First-principles data

With ωB97M-V//ωB97X-D3(BJ), we obtain for gaseous CoCp(CO)⁻ (anion of: carbonyl(cyclopentadienyl)cobalt) (remark: spin-contaminated) a ground-state spin multiplicity of 2.
With ωB97M-V//ωB97X-D3(BJ), we obtain for gaseous Mo(iPrCp) (name: (isopropylcyclopentadienyl)molybdenum) a ground-state spin multiplicity of 6.
With ωB97M-V//ωB97X-D3(BJ), we obtain for gaseous ZrHCl⁻ (anion of: chlorohydridozirconium) a ground-state spin multiplicity of 2.
Calculations on gaseous Rh(C5Me5)⁻ (anion of: (pentamethylcyclopentadienyl)rhodium) with ωB97M-V//ωB97X-D3(BJ) yield a ground-state spin multiplicity of 4.
Calculations on gaseous Mo(NH3)⁺ (cation of: amminemolybdenum) with ωB97M-V//ωB97X-D3(BJ) yield a ground-state spin multiplicity of 6.
With ωB97M-V//ωB97X-D3(BJ), we obtain for gaseous Nb(NMe2)2⁻ (anion of: bis(dimethylamido)niobium) a ground-state spin multiplicity of 3.
Calculations on gaseous Ga(dmp) (dmp: 3-dimethylaminopropyl) with ωB97M-V//PBE0-D3(BJ) yield a ground-state spin multiplicity of 1.
Calculations on gaseous Ta(OEt)2 (name: diethoxotantalum) with ωB97M-V//ωB97X-D3(BJ) (remark: a ground state's spin is unsure) yield a ground-state spin multiplicity of 2.
With ωB97M-V//ωB97X-D3(BJ), we obtain for gaseous Fe(CO)4 a ground-state spin multiplicity of 3.
With ωB97M-V//ωB97X-D3(BJ), we obtain for gaseous NiCl2(NCMe)⁻ (in loosely held pieces, anion of: (acetonitrile)dichloronickel) a ground-state spin multiplicity of 2.
With ωB97M-V//ωB97X-D3(BJ), we obtain for gaseous Al(OAc) (name: (acetato)aluminium) a ground-state spin multiplicity of 1.
Calculations on gaseous Ga(OtBu) with ωB97M-V//PBE0-D3(BJ) yield a ground-state spin multiplicity of 1.